Simulation summary

the first intermediate in the aqueous cleavage of the Si-Si bond of Si(SiH3)2(OH)-SiH3 (a cluster model of silicon) by two HF (3 further explicit waters, etchant at 1 mol/L, its parts already together, associative path; at this point: adduct) was studied in B3LYP-D4/C-PCM, where its internuclear distance of the scissile Si–Si bond to the leaving group equals 2.457 Å, its length of the new Si-F bond equals 1.918 Å and its angle between the newly formed bond and the leaving-group bond equals 177 deg.